Compound & Case & Method & Remark & Result \\
\hline
free-standing (111) slab of polar orthorhombic (Pca21) ZrO2 with 5 cation layers & polar axis c, with 1 × (Cl⁻ added on the positive face and H⁺ added on the negative face) per 46 Å² cell & r²SCAN+rVV10 & not checked against measurements & cation Bader charge averaged over cation layer 1 (layer 1 at the positive polar face) 2.64 e; cation Bader charge averaged over cation layer 2 (layer 1 at the positive polar face) 2.68 e; cation Bader charge averaged over cation layer 3 (layer 1 at the positive polar face) 2.68 e; cation Bader charge averaged over cation layer 4 (layer 1 at the positive polar face) 2.68 e; cation Bader charge averaged over cation layer 5 (layer 1 at the positive polar face) 2.65 e \\
a free-standing (101) film of 3 cation layers cut from tetragonal (P42/nmc) Hf0.5Zr0.5O2 & indexed on a 3.6 × 3.6 × 5.2 Å cell, Hf and Zr in alternate planes, with 4 H2O taken up on each face per 45 Å² cell & r²SCAN+rVV10 & not checked against measurements; it may have no barrier to the lower form; sensitive to the arrangement of H; only metastable & average cation Bader charge in cation layer 1 (counted from the surface with the higher vacuum level) 2.68 e; average cation Bader charge in cation layer 2 (counted from the surface with the higher vacuum level) 2.68 e; average cation Bader charge in cation layer 3 (counted from the surface with the higher vacuum level) 2.68 e \\
free-standing (011) slab of polar orthorhombic (Pca21) HfO2 with 8 cation layers & polar axis c, with 2 H2O taken up on each face and 1 × (H⁺ taken off on the positive face and H⁺ added on the negative face) per 37 Å² cell & r²SCAN+rVV10 & not checked against measurements & cation Bader charge averaged over cation layer 1 (layer 1 at the positive polar face) 2.63 e; cation Bader charge averaged over cation layer 2 (layer 1 at the positive polar face) 2.66 e; cation Bader charge averaged over cation layer 3 (layer 1 at the positive polar face) 2.66 e; cation Bader charge averaged over cation layer 4 (layer 1 at the positive polar face) 2.66 e; cation Bader charge averaged over cation layer 5 (layer 1 at the positive polar face) 2.66 e; cation Bader charge averaged over cation layer 6 (layer 1 at the positive polar face) 2.66 e \\
free-standing (01-12)-cut membrane of corundum-structured Al2O3 (R-3c) comprising 8 cationic layers & indexed on a 4.8 × 4.8 × 13.0 Å cell, at -2% biaxial strain, bare & r²SCAN+rVV10 & not checked against measurements & layer-averaged cation Bader charge (cation layer 1 from the surface, mean of top and bottom) 2.50 e; layer-averaged cation Bader charge (cation layer 2 from the surface, mean of top and bottom) 2.51 e; layer-averaged cation Bader charge (cation layer 3 from the surface, mean of top and bottom) 2.52 e; layer-averaged cation Bader charge (cation layer 4 from the surface, mean of top and bottom) 2.52 e \\